rhombohedral perovskite lanthanum aluminate, H-H pair (H(i)–H(i)) by DFT (r2SCAN) -> binding energy (positive if they attract) (H_i(-1) + H_i(-1) → H_i–H_i(-2)) -0.46 eV
monoclinic zirconia [P21/c], Cl-Sr pair (Cl(O)–Sr(Zr)) by hybrid DFT (HSE06) (remark: the host may rearrange around Cl_O(+3); the host may rearrange around Sr_Zr(0)) -> binding energy (positive if they attract) (Cl_O(+3) + Sr_Zr(0) + h⁺ → Cl_O–Sr_Zr(+4)) 1.18 eV, binding energy (positive if they attract) (Cl_O(+3) + Sr_Zr(0) → Cl_O–Sr_Zr(+3)) 1.06 eV